Ni<sub>3</sub>Zn<sub>2</sub>As [R-3m] by HSE (remark: doubtful: it includes the strain energy of another functional's geometry) => ΔE<sub>f</sub> -0.2 eV per atom
W<sub>3</sub>Mo<sub>2</sub>Ta [P4/mmm] by GGA-PBEsol => ΔE<sub>f</sub> -0.1 eV per atom
InGaNAs [Pmc21] by PET-OMat-S (machine-learned potential) => ΔE<sub>f</sub> -0.1 eV per atom
InAlO<sub>2</sub>Cl<sub>2</sub> [Pmm2] by r2SCAN+rVV10 (remark: doubtful: it includes the strain energy of another functional's geometry) => ΔE<sub>f</sub> -2.1 eV per atom
RhGe<sub>2</sub> [I4/mcm] by PET-OMAD-S (machine-learned potential) => ΔE<sub>f</sub> -0.4 eV per atom
Al<sub>3</sub>GaP<sub>3</sub>Sb [Cm] by GGA-PBEsol => ΔE<sub>f</sub> -0.4 eV per atom
ZrAg<sub>2</sub>F<sub>6</sub> [P-31m] by GGA-PBEsol => ΔE<sub>f</sub> -2.5 eV per atom
MnCsSe<sub>2</sub> [I-4m2] by HSE => ΔE<sub>f</sub> -0.9 eV per atom
Cu<sub>2</sub>Pt [C2/m] by GGA-PBEsol => ΔE<sub>f</sub> -0.1 eV per atom
Ge<sub>2</sub>Sb<sub>2</sub>O [Cmc2<sub>1</sub>] by optB86b-vdW (remark: doubtful: it relaxed to a cell whose proportions differ from the given one's by over 8%) => ΔE<sub>f</sub> -0.3 eV per atom
NiCu<sub>2</sub>SiSe<sub>2</sub>Te<sub>2</sub> [C2] by HSE (remark: doubtful: it includes the strain energy of another functional's geometry) => ΔE<sub>f</sub> -0.2 eV per atom
Ga2Al3P2Sb3 [R3m] by r2SCAN+SOC (remark: doubtful: it includes the strain energy of another functional's geometry) => ΔE<sub>f</sub> -0.3 eV per atom
Mg<sub>2</sub>Ge<sub>3</sub>S<sub>3</sub>Se<sub>2</sub> [R-3m] by GGA-PBEsol => ΔE<sub>f</sub> -0.7 eV per atom
Zr2TiHfN4 [I4/mmm] by DFT-LDA (remark: doubtful: it includes the strain energy of another functional's geometry) => ΔE<sub>f</sub> -2.1 eV per atom
MoRh6Si [P4/mmm] by GGA-PBEsol => ΔE<sub>f</sub> -0.4 eV per atom
TaMo4 [R-3m] by RPA@r2SCAN => ΔE<sub>f</sub> -0.1 eV per atom
V<sub>2</sub>ZrTaN<sub>4</sub> [Pmm2] by optPBE-vdW => ΔE<sub>f</sub> -1.3 eV per atom
FeK<sub>2</sub>GeTe<sub>4</sub> [I-42m] by SevenNet-l3i5+D3(BJ) (machine-learned potential) => ΔE<sub>f</sub> -0.5 eV per atom
Zn<sub>3</sub>Hg<sub>2</sub>S<sub>2</sub>Se<sub>3</sub> [R3m] by PET-OMAD-S (machine-learned potential) => ΔE<sub>f</sub> -0.5 eV per atom
MgZn3S2Te2 [Amm2] by PBEsol+D3(BJ) => ΔE<sub>f</sub> -0.7 eV per atom
Y<sub>4</sub>O [Pm-3m] by r²SCAN => ΔE<sub>f</sub> -1.1 eV per atom
WNb<sub>2</sub>Zr [P4/mmm] by HSE (remark: doubtful: it includes the strain energy of another functional's geometry) => ΔE<sub>f</sub> 0.1 eV per atom
KNa2Ag3SbP [R3m] by WC (remark: doubtful: it includes the strain energy of another functional's geometry) => ΔE<sub>f</sub> -0.3 eV per atom
InRu<sub>2</sub>Zr [Fm-3m] by r²SCAN => ΔE<sub>f</sub> -0.5 eV per atom
AuCuY<sub>2</sub> [Fm-3m] by DFT-LDA => ΔE<sub>f</sub> -0.6 eV per atom
Li<sub>2</sub>KSbS<sub>4</sub> [I-42m] by r2SCAN+D3(BJ) => ΔE<sub>f</sub> -1.1 eV per atom
MnNiAl [P4/nmm] by r²SCAN => ΔE<sub>f</sub> -0.2 eV per atom
Ti3GaC [Cmcm] by DFT-LDA (remark: doubtful: it includes the strain energy of another functional's geometry) => ΔE<sub>f</sub> -0.7 eV per atom
Zr<sub>3</sub>S<sub>2</sub>SeTe<sub>3</sub> [R3] by HSE (remark: doubtful: it includes the strain energy of another functional's geometry) => ΔE<sub>f</sub> -1.4 eV per atom
ZnSbS [Pmn2<sub>1</sub>] by AM05 (remark: doubtful: it includes the strain energy of another functional's geometry) => ΔE<sub>f</sub> -0.2 eV per atom
Ir1 Li1 Se2 [P-3m1, no. 164] by r2SCAN+D3(BJ)-ATM => ΔE<sub>f</sub> -0.8 eV per atom
BiK<sub>3</sub>Se<sub>4</sub> [Cmmm] by GAM (remark: doubtful: it relaxed to a cell whose proportions differ from the given one's by over 8%) => ΔE<sub>f</sub> -0.6 eV per atom